Computed values

Ti(CH₂)Cl₃(ads) → TiCl₃(ads) + CH₂(ads) on mixed-terminated (Si/Ti) Ti₅Si₃(0001) was studied in harmonic transition-state theory on rev-vdW-DF2 (remark: this method missed its lab check on barriers; the program warned about an electronic state), where its log10 k_fwd (s⁻¹) at 200 °C equals 11.7, its log10 k_fwd (s⁻¹) at 300 °C equals 12.0, its log10 k_fwd (s⁻¹) at 400 °C equals 12.2 and its lg(k_rev/s⁻¹) at 300 °C, site-normalised, unit coverages equals -0.7.
the reaction Cu(cod)* → Cu* + cod* on Al/Cu-terminated η2-CuAl(001) (axes b < c < a) (cod: 1,5-cyclooctadiene) was studied in harmonic transition-state theory on r²SCAN+rVV10//rev-vdW-DF2 (remark: the same calculation in rev-vdW-DF2 missed its lab check on barriers), where its log10 k_fwd (s⁻¹) at 200 °C equals -2.5, its log10 k_fwd (s⁻¹) at 300 °C equals 0.2, its log10 k_fwd (s⁻¹) at 400 °C equals 2.2 and its lg(k_rev/s⁻¹) at 300 °C, site-normalised, unit coverages equals 5.4.
Within harmonic transition-state theory on optB88-vdW//rev-vdW-DF2, the elementary step Co(CH₂CHCH₂)(CO)₃* ⟶ Co(CO)₃* + CH₂CHCH₂* on CoSi₂(111) (Si termination) precovered with 2.7 N(CH₃)₂/nm² (supercell area of 1.49 nm²) (remark: the same calculation in rev-vdW-DF2 missed its lab check on clean surfaces' barriers; the path may rise further; a lower path may have been missed; only an estimate, as no saddle converged; may be too fast, as any rise to the separated fragments isn't counted) is found to have a log10 k_fwd (s⁻¹) at 200 °C of 3.1, a log10 k_fwd (s⁻¹) at 300 °C of 4.8, a log10 k_fwd (s⁻¹) at 400 °C of 6.1 and a log10 of the reactive sticking probability at 300 °C, assuming no blocking by the layer of -4.7.
the reaction Ru(CH3)Cp(CO)2* → Ru(CH3)Cp(CO)* + CO* on Ru(0001) precovered with 6.3 CH3 per nm² (supercell area of 1.59 nm²) was studied in harmonic transition-state theory on rev-vdW-DF2 (remark: this method missed its lab check on clean surfaces' barriers; the layer rearranges into a higher form than its reference, and a lower one may exist; the search may have missed a lower arrangement of the layer; may be too fast, as any rise to the separated fragments isn't counted), where its log10 k_fwd (s⁻¹) at 200 °C equals 9.1, its log10 k_fwd (s⁻¹) at 300 °C equals 9.7 and its log10 k_fwd (s⁻¹) at 400 °C equals 10.2.
Si₂H₆* → SiH₃SiH₂* + H* on I-precovered, Si-terminated tetragonal MoSi₂(112) (5.6 I/nm²) (supercell area of 1.24 nm²) was studied in harmonic transition-state theory on RPBE//rev-vdW-DF2 (remark: the surface itself rearranges; the barrier may be far too high, as the path may not begin at the reactant's lowest pose; the layer rearranges into a higher form than its reference, and a lower one may exist; the search may have missed a lower arrangement of the layer; the reactant is unbound in this method, so this means little), where its log10 k_fwd (s⁻¹) at 200 °C equals -5.6, its log10 k_fwd (s⁻¹) at 300 °C equals -2.7 and its log10 k_fwd (s⁻¹) at 400 °C equals -0.6.
the surface step SiHOC(CH₃)(CHC(CH₃)(O))* → SiOC(CH₃)(CHC(CH₃)(O))* + H* on the Pt(111) surface was studied in harmonic transition-state theory on optB88-vdW//rev-vdW-DF2 (remark: the same calculation in rev-vdW-DF2 missed its lab check on barriers), where its log10 k_fwd (s⁻¹) at 200 °C equals 8.5, its log10 k_fwd (s⁻¹) at 300 °C equals 9.4, its log10 k_fwd (s⁻¹) at 400 °C equals 9.9 and its lg(k_rev/s⁻¹) at 300 °C, site-normalised, unit coverages equals 9.6.
Within harmonic transition-state theory on RPBE//rev-vdW-DF2, the reaction Al(C2H5)2(dmap)* → Al(C2H5)2* + dmap* on Al-terminated θ-CuAl2(001) (dmap: 1-dimethylamino-2-propoxide) (remark: no saddle, and the path may rise further) is found to have a log10 k_fwd (s⁻¹) at 200 °C of 9.2, a log10 k_fwd (s⁻¹) at 300 °C of 10.0, a log10 k_fwd (s⁻¹) at 400 °C of 10.5, a lg(k_rev/s⁻¹) at 300 °C, site-normalised, unit coverages of 10.6 and a log10 of the probability of reaction per surface impingement from the gas at 300 °C of -8.3.
adsorbed SiH₃CH₃ splitting into adsorbed CH₃ and SiH₃ on Ni/Si-terminated NiSi(111) predosed with 0.6 iPr-dad per nm² (1.54 nm² cell, iPr-dad: 1,4-diisopropyl-1,4-diazabutadiene) was studied in harmonic transition-state theory on r²SCAN+rVV10//rev-vdW-DF2 (remark: the same calculation in rev-vdW-DF2 missed its lab check on clean surfaces' barriers; an adsorbed state may be short-lived; a lower path, on which other bonds change too, may exist), where its log10 k_fwd (s⁻¹) at 200 °C equals -6.5, its log10 k_fwd (s⁻¹) at 300 °C equals -3.4 and its log10 k_fwd (s⁻¹) at 400 °C equals -1.2.
Within harmonic transition-state theory on r²SCAN+rVV10//rev-vdW-DF2, AlCl₃F* → AlCl₂F* + Cl* on D0₂₃-ZrAl₃(110), Al-terminated (remark: the same calculation in rev-vdW-DF2 missed its lab check on barriers; no saddle, as the path falls straight to the products) is found to have a log10 k_fwd (s⁻¹) at 200 °C of 13.0, a log10 k_fwd (s⁻¹) at 300 °C of 13.1, a log10 k_fwd (s⁻¹) at 400 °C of 13.1 and a lg(k_rev/s⁻¹) at 300 °C, site-normalised, unit coverages of 8.5.
Within harmonic transition-state theory on r²SCAN+rVV10//rev-vdW-DF2, the reaction Ni(iPr-amd)2* + H* → Ni(iPr-amd)* + HiPr-amd* on Al-terminated NiAl(100) (HiPr-amd: N,N'-diisopropylacetamidine, iPr-amd: N,N'-diisopropylacetamidinate) (remark: the same calculation in rev-vdW-DF2 missed its lab check on barriers; an adsorbed state has a lower form, perhaps behind a barrier; the path may rise further; a lower minimum lies just before the saddle; only an estimate, as no saddle converged) is found to have a base-10 logarithm of the per-site forward rate constant in s⁻¹ at 200 °C and unit coverages of 13.0, a base-10 logarithm of the per-site forward rate constant in s⁻¹ at 300 °C and unit coverages of 13.1 and a base-10 logarithm of the per-site forward rate constant in s⁻¹ at 400 °C and unit coverages of 13.1.
Within harmonic transition-state theory on rev-vdW-DF2, dissociation of adsorbed BH₂OC(CH₃)(CHC(CH₃)(O)) into acac* and BH₂* on Mo(321) (acac: acetylacetonate) (remark: this method missed its lab check on barriers; a lower, chelated state may have been missed) is found to have a log10 k_fwd (s⁻¹) at 200 °C of 8.3, a log10 k_fwd (s⁻¹) at 300 °C of 9.1 and a log10 k_fwd (s⁻¹) at 400 °C of 9.7.
Within harmonic transition-state theory on optB88-vdW//rev-vdW-DF2, Cl loss from adsorbed Al(CH₃)₂Cl to give Al(CH₃)₂* and Cl* on Al/Sc-terminated Al₃Sc(111) with 16.4 atoms/nm² of predeposited Al (supercell area of 1.16 nm²) (remark: the same calculation in rev-vdW-DF2 missed its lab check on clean surfaces' barriers; the surface itself rearranges; an adsorbed state may be short-lived; may be too fast, as any rise to the separated fragments isn't counted) is found to have a log10 k_fwd (s⁻¹) at 200 °C of 9.1, a log10 k_fwd (s⁻¹) at 300 °C of 9.8 and a log10 k_fwd (s⁻¹) at 400 °C of 10.3.
Within harmonic transition-state theory on rev-vdW-DF2, RuO₄* → RuO₃* + O* on Ru/Si-terminated CsCl-type RuSi(110) with 14.4 Si/nm² preadsorbed (supercell area of 0.97 nm²) (remark: this method missed its lab check on clean surfaces' barriers; the surface itself rearranges; the layer rearranges into a higher form than its reference, and a lower one may exist; it may split as it lands; the barrier may be far too high, as the top wasn't joined to the reactant; no saddle, as the path falls straight to the products; may be too fast, as any rise to the separated fragments isn't counted; further bonds break past the saddle) is found to have a log10 k_fwd (s⁻¹) at 200 °C of 6.7, a log10 k_fwd (s⁻¹) at 300 °C of 7.8 and a log10 k_fwd (s⁻¹) at 400 °C of 8.5.
Within harmonic transition-state theory on r²SCAN+rVV10//rev-vdW-DF2, the reaction CH2CHCHCH2* + O* → CH2CHCHCH* + OH* on Rh(100) (remark: the same calculation in rev-vdW-DF2 missed its lab check on barriers) is found to have a base-10 logarithm of the per-site forward rate constant in s⁻¹ at 200 °C and unit coverages of 1.3, a base-10 logarithm of the per-site forward rate constant in s⁻¹ at 300 °C and unit coverages of 3.2, a base-10 logarithm of the per-site forward rate constant in s⁻¹ at 400 °C and unit coverages of 4.5 and a lg(k_rev/s⁻¹) at 300 °C, site-normalised, unit coverages of 3.3.
Within harmonic transition-state theory on rev-vdW-DF2, the fragmentation of surface-bound HfCp(N(CH₃)₂)2 into Hf(N(CH₃)₂)2 and cyclopentadienyl adsorbates on the hafnium/nitrogen-terminated (100) facet of HfN (remark: this method missed its lab check on barriers; the barrier may be too low, as DFT didn't follow the whole path; a much lower path may exist; DFT didn't follow the whole path) is found to have a log10 k_fwd (s⁻¹) at 200 °C of 1.3, a log10 k_fwd (s⁻¹) at 300 °C of 3.3, a log10 k_fwd (s⁻¹) at 400 °C of 4.8 and a lg(k_rev/s⁻¹) at 300 °C, site-normalised, unit coverages of 2.5.
the reaction CH3C(CH3)NCHCH2* → CH3C(CH3)NCHCH* + H* on Al-terminated Ni2Al3(10-11) was studied in harmonic transition-state theory on RPBE//rev-vdW-DF2, where its log10 k_fwd (s⁻¹) at 200 °C equals 0.7, its log10 k_fwd (s⁻¹) at 300 °C equals 2.9, its log10 k_fwd (s⁻¹) at 400 °C equals 4.5, its lg(k_rev/s⁻¹) at 300 °C, site-normalised, unit coverages equals 4.2 and its log10 of the probability of reaction per surface impingement from the gas at 300 °C equals -3.3.
Within harmonic transition-state theory on rev-vdW-DF2, TaCl₅(a) → TaCl₄(a) + Cl(a) on Al-terminated Al₃Ta(110) predosed to a coverage of 17.9 Ta atoms/nm² (supercell area of 1.4 nm²) (remark: this method missed its lab check on clean surfaces' barriers; an adsorbed state may be short-lived; it may split as it lands; may be too fast, as any rise to the separated fragments isn't counted; further bonds break past the saddle) is found to have a log10 k_fwd (s⁻¹) at 200 °C of 12.3, a log10 k_fwd (s⁻¹) at 300 °C of 12.4 and a log10 k_fwd (s⁻¹) at 400 °C of 12.4.
Within harmonic transition-state theory on r²SCAN+rVV10//rev-vdW-DF2, the reaction COH* → CO* + H* on Si-terminated HfSi(210) (axes b < c < a) (remark: the same calculation in rev-vdW-DF2 missed its lab check on barriers) is found to have a log10 k_fwd (s⁻¹) at 200 °C of 7.6, a log10 k_fwd (s⁻¹) at 300 °C of 8.6, a log10 k_fwd (s⁻¹) at 400 °C of 9.3 and a lg(k_rev/s⁻¹) at 300 °C, site-normalised, unit coverages of 0.8.
*SiHBr → *SiH + *Br on Mo₅Si₃(110) (Si-terminated) was studied in harmonic transition-state theory on r²SCAN+rVV10//rev-vdW-DF2 (remark: the same calculation in rev-vdW-DF2 missed its lab check on barriers), where its log10 k_fwd (s⁻¹) at 200 °C equals 6.5, its log10 k_fwd (s⁻¹) at 300 °C equals 7.5, its log10 k_fwd (s⁻¹) at 400 °C equals 8.3 and its lg(k_rev/s⁻¹) at 300 °C, site-normalised, unit coverages equals 2.9.
the reaction SiH₂Cl₂* → SiH₂Cl* + Cl* on Si-terminated Mo₃Si(110) precovered with 3.7 N(CH₃)₂ per nm² (supercell area of 1.35 nm²) was studied in harmonic transition-state theory on rev-vdW-DF2 (remark: this method missed its lab check on clean surfaces' barriers; the layer rearranges into a higher form than its reference, and a lower one may exist; the search may have missed a lower arrangement of the layer), where its log10 k_fwd (s⁻¹) at 200 °C equals 9.1, its log10 k_fwd (s⁻¹) at 300 °C equals 9.8, its log10 k_fwd (s⁻¹) at 400 °C equals 10.2, its lg(k_rev/s⁻¹) at 300 °C, site-normalised, unit coverages equals 9.2 and its log10 of the reactive sticking probability at 300 °C, assuming no blocking by the layer equals 0.0.
Within harmonic transition-state theory on RPBE//rev-vdW-DF2, the reaction Co(tmeda)* + O* → Co(CH3N(CH3)CH2CHN(CH3)CH3)* + OH* on Co(0001) (tmeda: tetramethylethylenediamine) is found to have a base-10 logarithm of the per-site forward rate constant in s⁻¹ at 200 °C and unit coverages of -6.4, a base-10 logarithm of the per-site forward rate constant in s⁻¹ at 300 °C and unit coverages of -3.1, a base-10 logarithm of the per-site forward rate constant in s⁻¹ at 400 °C and unit coverages of -0.7 and a lg(k_rev/s⁻¹) at 300 °C, site-normalised, unit coverages of 8.2.
Within harmonic transition-state theory on rev-vdW-DF2, the reaction Si2H6* → SiH3SiH2* + H* on Si-terminated PtSi(011) (axes b < a < c) precovered with 4.4 PF3 per nm² (supercell area of 1.58 nm²) (remark: this method missed its lab check on clean surfaces' barriers; the layer rearranges into a lower form than its reference; the layer has a lower arrangement that the search missed; the barrier may be too high, as the path starts above the reactants' lowest state; counts from the reactant's rearranged layer; the top may be too high, as its layer is in a higher form than the reactant's; the search may have missed a lower arrangement of the layer) is found to have a log10 k_fwd (s⁻¹) at 200 °C of -2.7, a log10 k_fwd (s⁻¹) at 300 °C of -0.3 and a log10 k_fwd (s⁻¹) at 400 °C of 1.4.
the reaction CoCp(CO)2* → Co(cyclo[CCHCHCHCH])(CO)2* + H* on Co/Si-terminated CoSi(100) precovered with 15.4 H per nm² (supercell area of 1.56 nm²) was studied in harmonic transition-state theory on RPBE//rev-vdW-DF2 (remark: the barrier may be too high, as the path starts above the reactants' lowest state; may be too fast, as any rise to the separated fragments isn't counted; the reactant is unbound in this method, so this means little), where its log10 k_fwd (s⁻¹) at 200 °C equals 4.8, its log10 k_fwd (s⁻¹) at 300 °C equals 6.1 and its log10 k_fwd (s⁻¹) at 400 °C equals 7.1.
Within harmonic transition-state theory on RPBE//rev-vdW-DF2, the reaction Ir(Me-amd)(CO)2* → Ir(CH3NC(CH3)NCH2)(CO)2* + H* on Ir(111) precovered with 1.9 Me-amd per nm² (1.61 nm² cell, Me-amd: N,N'-dimethylacetamidinate) (remark: may be too fast, as any rise to the separated fragments isn't counted; the reactant is unbound in this method, so this means little) is found to have a log10 k_fwd (s⁻¹) at 200 °C of 7.3, a log10 k_fwd (s⁻¹) at 300 °C of 8.3 and a log10 k_fwd (s⁻¹) at 400 °C of 9.0.